Simulation summary

Crystal  Symmetry  Case  Method  Remark  Result
Si  -  V_Si-F_i complex, N↑ − N↓ equivalent to 0 μB at q = +1 and 1 μB at q = 0  DD-r2SCAN  such values missed their lab check  vertical emission energy for recombination of a conduction band electron with the defect in charge state +1 0.81 eV; vertical excitation energy from the defect level to the CBM, initial charge state 0 1.00 eV; vertical emission energy for radiative hole capture at charge state 0 0.15 eV; optical ionization energy (vertical) for hole detrapping from charge +1 0.34 eV
β-Si3N4  P63/m  Bi on Si's site, net spin 0 μB at charge +1 and 1 μB at charge 0  DD-r2SCAN  one charge is never the lowest (negative U); such values missed their lab check  vertical emission energy for recombination of a conduction band electron with the defect in charge state +1 3.34 eV; vertical excitation energy from the defect level to the CBM, initial charge state 0 5.18 eV; vertical emission energy for radiative hole capture at charge state 0 1.77 eV; optical ionization energy (vertical) for hole detrapping from charge +1 3.62 eV
monoclinic HfO2  -  Ir_i defect, net magnetization 1 μB (q = 0), 0 μB (q = -1), metastable geometry for q = -1  DD-r2SCAN  one charge is never the lowest (negative U); the host also self-traps holes; such values missed their lab check  vertical emission energy for radiative hole capture at charge state -1 3.16 eV; optical ionization energy (vertical) for hole detrapping from charge 0 5.96 eV